Simulation summary

r2SCAN+rVV10 predicts that RbLiBa<sub>2</sub>Th<sub>4</sub>CO<sub>3</sub>F<sub>12</sub> (space group Cmme, #67) has a net magnetic moment μ of 0.0 μB per atom. DFT (r2SCAN) predicts that Ca<sub>9</sub>Ir (space group P-3m1, #164) (remark: the magnetic order is undecided) has a net magnetic moment μ of 0.1 μB per atom. DFT (r2SCAN) predicts that Na<sub>2</sub>Hf<sub>2</sub>As<sub>2</sub>O (space group I4/mmm, #139) has a net magnetic moment μ of 0.0 μB per atom. DFT (r2SCAN) predicts that Mn<sub>2</sub>GaO<sub>6</sub> (space group Pnnm, #58) (remark: the magnetic order is undecided) has a net magnetic moment μ of 0.0 μB per atom. DFT (r2SCAN) gives TiNb<sub>3</sub>O<sub>4</sub> (space group Pm-3n, #223) a net magnetic moment μ of 0.0 μB per atom. r2SCAN+U gives KCu<sub>7</sub>W<sub>8</sub>O<sub>32</sub> (space group C2, #5) (remark: the magnetic order is undecided) a net magnetic moment μ of 0.0 μB per atom. DFT (r2SCAN) predicts that NaLaS<sub>2</sub> (sodium lanthanum disulfide) (space group R-3m, #166) has a net magnetic moment μ of 0.0 μB per atom. DFT (r2SCAN) gives Sr<sub>19</sub>In<sub>13</sub> (space group P4/m, #83) (remark: the magnetic order is undecided) a net magnetic moment μ of 0.0 μB per atom. r2SCAN+rVV10 predicts that RbGa6Ge (space group R-3m) has a net magnetic moment μ of 0.0 μB per atom. hybrid DFT (HSE06) predicts that Ac2BeO4 (space group P21/c) has a net magnetic moment μ of 0.0 μB per atom. DFT (r2SCAN) predicts that aeschynite-type calcium metaniobate has a net magnetic moment μ of 0.0 μB per atom. DFT (r2SCAN) gives Ta<sub>4</sub>C<sub>3</sub>As<sub>2</sub> (space group P-3m1, #164) a net magnetic moment μ of 0.0 μB per atom.